Simulation summary

α-Al2O3 [R-3c, #167], germanium–germanium complex (Ge(Al)–Ge(Al)), charge -1, spin 1/2, about C1 symmetry, nucleus: O with 3 Al at 1.83 to 1.94 Å and 1 Ge at 2.05 Å, 2.05 Å from the atom with the most spin
functional: r²SCAN on HSE06 geometries
remark: this charge is never the stable one
nuclear quadrupole coupling constant of ¹⁷O: 2.33 MHz
net spin within the atom's Voronoi cell: 0.126 electrons